## Ga diffusion along the coincidence interface of Rh(111) with Al-terminated α-Al2O3(0001), 3:1 lattice match, 30° rotation, strains of -2.2% and -2.2% in Al2O3
PBEsol results
remark: the same calculation in r2SCAN missed its lab check; an idealized interface; the cell's two interfaces act on each other across the thin layer
segregation energy from its most stable site in bulk Rh (negative if bound): -0.30 eV

## Au_2 cluster on a 1T-PtSe2 monolayer, most favorable adsorption geometry found, cluster unreacted with the surface
rev-vdW-DF2 results
remark: the same calculation in r2SCAN+rVV10 missed its lab check
binding energy per atom against isolated adatoms (positive if bound): 0.40 eV
energy to detach one atom as an isolated adatom: 0.80 eV
energy per atom relative to the bulk metal: 1.50 eV
binding energy per atom against free atoms (positive if bound): 1.87 eV

## lone Mn ad-atom on Re(0001)
transition-state theory on r²SCAN+rVV10 results
remark: this method missed its lab check on barriers; only a scale, as the barrier is under 3 kT
rate per path of hopping in the easiest direction (250 °C): 1.5e+11 s⁻¹
rate per path of hopping in the easiest direction (400 °C): 2.6e+11 s⁻¹

## interstitial Ni in amorphous SrTiO3, charge state +2, averaged over cells
r2SCAN results
remark: a learned potential made the glass
Bader charge of Ni (at the start of migration): 1.19 e
net spin moment (at the start of migration): 2 μB
distance from Ni to its nearest atom (at the start of migration): 1.92 Å
strain energy of the glass (at the start of migration): 2.62 eV

## clean monoclinic HfO2(-111) surface, surface Hf atom (bonded to 6 O, and to I of the adsorbate; 1.3 Å below the adsorbate-free surface's top heavy atom; one of 4 alike) beside reacted SiI4 (split into I3Si (on Hf and O) and I (on Hf)), θ = 0.76 nm⁻²
HSE06 ΔSCF on r²SCAN+rVV10 geometries results
remark: its lab check passed, but had no case like this; other products may be lower; less sure for a transition metal in a compound
core-level Hf 4f7/2 binding-energy shift (relative to the substrate's own line): -0.06 eV

## Ni substituting for Al at the Σ5 (310)[001] symmetric tilt grain boundary in L12 Al3Sc, solute coverage of 1.89 nm⁻²
r²SCAN + Landauer transport results
remark: this method missed its lab check on pure metals' clean boundaries; may not be converged
specific resistance added to the clean boundary's: 0.16 fΩ m²
specific resistance: 1.95 fΩ m²
mean electron reflection probability: 53.0 %
Landauer conductance per area: 0.2715 ×10¹⁵ S/m²

## cubic diamond (C), S_C–S_C, charge +1, spin 1/2, about C2h symmetry, nucleus: C with 3 C at 1.47 to 1.55 Å and 1 S at 1.67 Å, 1.67 Å from the atom with the most spin, mean of 2 alike
DD-PBE0 on HSE06 geometries results
isotropic ¹³C hyperfine coupling a: -4.60 MHz
axial ¹³C hyperfine coupling b (A∥ = a + 2b): -0.87 MHz
net spin on the atom (in its Voronoi cell): 0.004 electrons

## amorphous HfO2 on single-layer WS2, Hf atom (bonded to 5 O at 1.90 to 2.12 Å; 2.2 Å from the defect's centre; 5.2 Å into the amorphous HfO2 from the interface) at an O vacancy (charge +2; 3.2 Å into the amorphous HfO2 from the interface) in a stack
r²SCAN ΔSCF on HSE06+D3(BJ) geometries results
remark: atoms' shifts narrowly missed their lab check; one small model of the interface; the frozen core made Hf's shifts 21% too large in test molecules
core-level Hf 4f binding-energy shift (relative to the mean line inside the amorphous HfO2 without the defect): 0.66 eV